Computed values

1. VWZr2C4 (R3m): PET-OMAD-S (machine-learned potential) G_VRH 172.8 GPa, modulus of elasticity (Hill average) 427.2 GPa, C11 489.9 GPa, C12 147.9 GPa, C13 174.9 GPa, C33 451.7 GPa
2. CoIr2Sc (C2/m): PET-OMat-S (machine-learned potential) G_VRH 90.23 GPa, modulus of elasticity (Hill average) 237.1 GPa, C11 282.6 GPa, C12 168.2 GPa, C13 181.7 GPa, C33 279.9 GPa
3. Pt3Co (I4/mmm): MEAM (force field) G_VRH 73.98 GPa, modulus of elasticity (Hill average) 202.5 GPa, C11 315.1 GPa, C12 226.1 GPa, C13 224.8 GPa, C33 325.7 GPa
4. SrAs2Se2S2 (P1): PBEsol G_VRH 7.68 GPa, modulus of elasticity (Hill average) 20.56 GPa, highest phonon frequency at q = 0 for the cell used in the calculation 367.4 cm^-1, formation energy referenced to the P1 phases of SrAs2S4 and SrAs2Se4 -3.709 meV/atom, Hill-averaged Poisson ratio 0.339, speed of sound (longitudinal, polycrystalline) 2.774 km/s
5. Zr3Sc2N4 (P-3m1): MACE-MPA-0 (machine-learned potential) (remark: doubtful: the cell is unstable against strain in DFT) G_VRH 86.66 GPa, modulus of elasticity (Hill average) 222.8 GPa, C11 359.3 GPa, C12 95.87 GPa, C13 86.00 GPa, C33 309.0 GPa
6. In4PAsBi2 (Amm2): PET-OMAD-S (machine-learned potential) G_VRH 16.77 GPa, modulus of elasticity (Hill average) 44.72 GPa, highest phonon frequency at q = 0 for the cell used in the calculation 274.1 cm^-1, Hill-averaged Poisson ratio 0.333, speed of sound (longitudinal, polycrystalline) 3.238 km/s, polycrystalline transverse sound velocity 1.621 km/s
7. MgCs2Cl4 (I4/mmm): PBEsol G_VRH 9.47 GPa, modulus of elasticity (Hill average) 24.69 GPa, C11 40.48 GPa, C12 11.87 GPa, C13 11.33 GPa, C33 38.18 GPa
8. Mg8SiGe3 (Pm-3m): PBEsol G_VRH 43.23 GPa, modulus of elasticity (Hill average) 102.5 GPa, highest phonon frequency at q = 0 for the cell used in the calculation 325.9 cm^-1, formation energy referenced to the Fm-3m phases of Mg2Ge and Mg2Si 0.016 meV/atom, Hill-averaged Poisson ratio 0.185, speed of sound (longitudinal, polycrystalline) 6.259 km/s
9. K8Au4P2BiSb (Imm2): MACE-MPA-0 (machine-learned potential) G_VRH 6.66 GPa, modulus of elasticity (Hill average) 18.08 GPa, highest phonon frequency at q = 0 for the cell used in the calculation 291.3 cm^-1, formation energy referenced to the Amm2 phases of K4Au2PBi and K4Au2PSb 0.301 meV/atom, Hill-averaged Poisson ratio 0.357, speed of sound (longitudinal, polycrystalline) 2.518 km/s
10. Sr8N4O (F-43m): MACE-MPA-0+D3(BJ) (machine-learned potential) G_VRH 20.95 GPa, modulus of elasticity (Hill average) 54.58 GPa, C11 65.03 GPa, C12 36.70 GPa, C44 27.22 GPa, Hill-averaged Poisson ratio 0.303
11. Cu3AuIn5Sn3 (Cm): MACE-MPA-0 (machine-learned potential) G_VRH 17.24 GPa, modulus of elasticity (Hill average) 47.12 GPa, highest phonon frequency at q = 0 for the cell used in the calculation 141.8 cm^-1, formation energy referenced to the I-42m phases of Au4In5Sn3 and Cu4In5Sn3 3.283 meV/atom, Hill-averaged Poisson ratio 0.367, speed of sound (longitudinal, polycrystalline) 3.221 km/s
12. VNbO4 (P2/c): MACE-MPA-0 (machine-learned potential) G_VRH 59.89 GPa, modulus of elasticity (Hill average) 161.4 GPa, Hill-averaged Poisson ratio 0.347, speed of sound (longitudinal, polycrystalline) 7.161 km/s, polycrystalline transverse sound velocity 3.463 km/s, Debye temperature from elastic constants 513.1 K
13. GaAgSeS (Pc): SevenNet-0 (machine-learned potential) G_VRH 15.06 GPa, modulus of elasticity (Hill average) 41.00 GPa, highest phonon frequency at q = 0 for the cell used in the calculation 300.1 cm^-1, formation energy referenced to the Pna21 phases of AgGaS2 and AgGaSe2 2.923 meV/atom, Hill-averaged Poisson ratio 0.361, speed of sound (longitudinal, polycrystalline) 3.725 km/s
14. WMo2ReB8 (Pm): PET-MAD-S 1.6 (machine-learned potential) G_VRH 190.7 GPa, modulus of elasticity (Hill average) 462.4 GPa, highest phonon frequency at q = 0 for the cell used in the calculation 888.0 cm^-1, formation energy referenced to the R3m phases of MoWB4 and ReMoB4 -0.269 meV/atom, Hill-averaged Poisson ratio 0.212, speed of sound (longitudinal, polycrystalline) 7.257 km/s
15. Ba2Ag (I4/mmm): MACE-MPA-0 (machine-learned potential) G_VRH 9.25 GPa, modulus of elasticity (Hill average) 23.05 GPa, C11 34.12 GPa, C12 4.52 GPa, C13 7.96 GPa, C33 27.48 GPa
16. TaHf4Sb4 (I4/m): PET-MAD-S 1.6 (machine-learned potential) G_VRH 30.50 GPa, modulus of elasticity (Hill average) 75.48 GPa, C11 77.62 GPa, C12 56.67 GPa, C13 15.32 GPa, C33 102.4 GPa
17. Ga2Al2NPAs2 (C2): PBEsol G_VRH 51.12 GPa, modulus of elasticity (Hill average) 129.7 GPa, formation energy referenced to the I-42m phases of Ga4NPAs2 and Al4NPAs2 -0.302 meV/atom, Hill-averaged Poisson ratio 0.268, Vickers hardness HV from an empirical formula 7.719 GPa, speed of sound (longitudinal, polycrystalline) 6.093 km/s
18. Zr4FeCu3 (P4/mmm): EAM (force field) G_VRH 44.26 GPa, modulus of elasticity (Hill average) 118.0 GPa, C11 143.8 GPa, C12 104.6 GPa, C13 104.1 GPa, C33 148.1 GPa
19. Pt2V3Ta3 (R32): MACE-MPA-0 (machine-learned potential) G_VRH 101.0 GPa, modulus of elasticity (Hill average) 265.9 GPa, highest phonon frequency at q = 0 for the cell used in the calculation 228.3 cm^-1, formation energy referenced to the Pm-3n phases of V3Pt and Ta3Pt -5.443 meV/atom, Hill-averaged Poisson ratio 0.316, speed of sound (longitudinal, polycrystalline) 5.136 km/s
20. K8CoCuP4 (P2/m): MACE-MPA-0 (machine-learned potential) G_VRH 8.23 GPa, modulus of elasticity (Hill average) 21.20 GPa, highest phonon frequency at q = 0 for the cell used in the calculation 427.8 cm^-1, formation energy referenced to the R-3m phases of K4CuP2 and K4CoP2 4.551 meV/atom, Hill-averaged Poisson ratio 0.288, speed of sound (longitudinal, polycrystalline) 3.752 km/s
21. zinc blende AlP (F-43m): PBEsol+D3(BJ) G_VRH 45.58 GPa, modulus of elasticity (Hill average) 117.3 GPa, C11 131.7 GPa, C12 71.24 GPa, C44 60.04 GPa, Hill-averaged Poisson ratio 0.286
22. Ni6Cu4AlGa (C2/m): SevenNet-l3i5 (machine-learned potential) G_VRH 33.06 GPa, modulus of elasticity (Hill average) 92.94 GPa, highest phonon frequency at q = 0 for the cell used in the calculation 328.0 cm^-1, Hill-averaged Poisson ratio 0.406, speed of sound (longitudinal, polycrystalline) 4.939 km/s, polycrystalline transverse sound velocity 1.967 km/s
23. MgCd4S3Se2 (Cm): SevenNet-0 (machine-learned potential) G_VRH 13.00 GPa, modulus of elasticity (Hill average) 35.70 GPa, highest phonon frequency at q = 0 for the cell used in the calculation 308.1 cm^-1, Hill-averaged Poisson ratio 0.373, speed of sound (longitudinal, polycrystalline) 3.796 km/s, polycrystalline transverse sound velocity 1.706 km/s
24. β-NaS: SevenNet-0 (machine-learned potential) G_VRH 10.90 GPa, modulus of elasticity (Hill average) 28.10 GPa, C11 44.26 GPa, C12 21.53 GPa, C13 12.57 GPa, C33 27.16 GPa